monoclinic GaAsAl$_{4}$N$_{2}$P$_{4}$ (space group Cm, No. 8)
functional: PET-OMAD-S (machine-learned potential)
V/N: 17.1 Å3/atom